{"compound": "the gas-phase ligand exchange Ir(CH2CHCHCH2)Cp + AlH3 → IrH(CH2CHCHCH2) + AlH2Cp", "method": "r²SCAN-D4//ωB97X-D3(BJ)", "remark": "not checked against measurements", "enthalpy change from reactants to products at 298 K [kJ/mol]": 143.9}
{"compound": "gas-phase reaction B(OtBu)3 + H2S → B(OtBu)2(SH) + tBuOH", "method": "PBE0-D3(BJ)", "remark": "not checked against measurements", "reaction enthalpy change, ΔH_rxn (298 K) [kJ/mol]": 58.9, "ΔS_rxn at 298 K and 1 bar [J/(mol K)]": 43}
{"compound": "gas-phase reaction AlH2(iPr-amd) → AlH2 + iPr-amd", "system": "iPr-amd: N,N'-diisopropylacetamidinate", "method": "ωB97M(2)//PBE0-D3(BJ)", "remark": "not checked against measurements", "molar enthalpy of reaction at 298 K [kJ/mol]": 513.2}
{"compound": "gas-phase reaction CH3C(O)OH + Si(O)(OSiH3)2 → Si(OH)(OSiH3)2(OC(O)(CH3))", "system": "second reactant: a molecular model of a silanone, which is an Si=O; surface modeled: silica", "method": "PBE0-D3(BJ)//ωB97X-D3(BJ)", "remark": "not checked against measurements", "enthalpy change from reactants to products at 298 K [kJ/mol]": -298.4}
{"compound": "gas-phase reaction AlH3 → AlH + H2", "method": "ωB97M(2)//PBE0-D3(BJ)", "remark": "not checked against measurements", "reaction enthalpy change, ΔH_rxn (298 K) [kJ/mol]": 122.6}
{"compound": "gas-phase reaction Hf(tBu)Cl3 → HfHCl3 + Me2C=CH2", "method": "PBE0-D3(BJ)", "remark": "not checked against measurements", "reaction enthalpy change, ΔH_rxn (298 K) [kJ/mol]": 124.0, "ΔS_rxn at 298 K and 1 bar [J/(mol K)]": 169}
{"compound": "gas-phase reaction AlCl2(StBu) → AlCl2(SH) + Me2C=CH2", "method": "ωB97M-V//PBE0-D3(BJ)", "remark": "not checked against measurements", "reaction enthalpy change, ΔH_rxn (298 K) [kJ/mol]": 69.5, "reaction Gibbs energy, ΔrG, at T = 298 K and p = 1 bar [kJ/mol]": 13, "reaction Gibbs energy, ΔrG, at T = 500 K and p = 1 bar [kJ/mol]": -27, "reaction Gibbs energy, ΔrG, at T = 700 K and p = 1 bar [kJ/mol]": -67}
{"compound": "gas-phase reaction CH3CH(CH3)NCHCHNH → CH3CHNCHCHNH + CH3", "method": "rev-vdW-DF2//PBE0-D3(BJ)", "molar enthalpy of reaction at 298 K [kJ/mol]": 280.3}
{"compound": "gas-phase reaction W((CH3)3CN)2(N(CH3)2)2 → W((CH3)3CN)2(CH3NCH2) + HN(CH3)2", "method": "r²SCAN-D4//PBE0-D3(BJ)", "remark": "not checked against measurements; a species has a lower, rearranged form", "molar enthalpy of reaction at 298 K [kJ/mol]": 270.9}
{"compound": "exchange reaction Co(CH2CHCH2)(CO)3(g) + Al(CH3)2Cl(g) → CoCl(CO)3(g) + Al(CH2CHCH2)(CH3)2(g)", "method": "CCSD(T)//ωB97X-D3(BJ)", "remark": "not checked against measurements; a large T1 diagnostic", "enthalpy change from reactants to products at 298 K [kJ/mol]": 162.7}
{"compound": "insertion channel of the gas-phase SiH2 + CoCl2 reaction leading to Co(SiH2Cl)Cl", "method": "PBE0-D3(BJ)//ωB97X-D3(BJ)", "remark": "the same calculation in ωB97M-V missed its lab check on transition metals' reaction enthalpies; the bond is only partly broken in the product", "enthalpy change from reactants to products at 298 K [kJ/mol]": -195.7}
{"compound": "gas-phase reaction SiHMe(OEt)2 → SiHMe(OH)(OEt) + C2H4", "method": "ωB97M(2)//PBE0-D3(BJ)", "remark": "not checked against measurements", "reaction enthalpy change, ΔH_rxn (298 K) [kJ/mol]": 57.5}
{"compound": "the gas-phase addition MoO2Cl2 + SiH2Cl2 → MoO(SiH2ClO)Cl3", "method": "ωB97M-V//ωB97X-D3(BJ)", "remark": "not checked against measurements", "enthalpy change from reactants to products at 298 K [kJ/mol]": -14.1, "ΔG_rxn (100 °C, 1 bar) [kJ/mol]": 49.2, "ΔG_rxn (200 °C, 1 bar) [kJ/mol]": 67.2, "ΔG_rxn (300 °C, 1 bar) [kJ/mol]": 85.2, "ΔG_rxn (400 °C, 1 bar) [kJ/mol]": 103.1}
{"compound": "gas-phase reaction Si(nPr)(OMe)3 → SiH(nPr)(OMe)2 + HCHO", "method": "r²SCAN-D4//PBE0-D3(BJ)", "remark": "not checked against measurements", "reaction enthalpy change, ΔH_rxn (298 K) [kJ/mol]": 211.5}
{"compound": "gas-phase reaction SiF2(CH3)2 → SiF(CH2)(CH3) + HF", "method": "r²SCAN+rVV10//PBE0-D3(BJ)", "remark": "not checked against measurements", "molar enthalpy of reaction at 298 K [kJ/mol]": 402.9}
{"compound": "gas-phase ligand exchange Ti(N(CH3)2)4 + BH3 → TiH(N(CH3)2)3 + BH2N(CH3)2", "method": "ωB97M-V//ωB97X-D3(BJ)", "remark": "not checked against measurements", "enthalpy change from reactants to products at 298 K [kJ/mol]": -77.2, "ΔG_rxn (100 °C, 1 bar) [kJ/mol]": -81.0, "ΔG_rxn (200 °C, 1 bar) [kJ/mol]": -83.1, "ΔG_rxn (300 °C, 1 bar) [kJ/mol]": -85.3, "ΔG_rxn (400 °C, 1 bar) [kJ/mol]": -87.7}